Calculated properties

## N substituting for O close to the interface between amorphous Al2O3 and bixbyite In2O3(001), 2.5 Å into the bixbyite In2O3 from interface 1
HSE06 results
remark: one site in one model; this method missed its lab check
+3/0 thermodynamic transition level with respect to the VBM of bixbyite In2O3: 1.57 eV
0/-1 thermodynamic transition level with respect to the VBM of bixbyite In2O3: 1.86 eV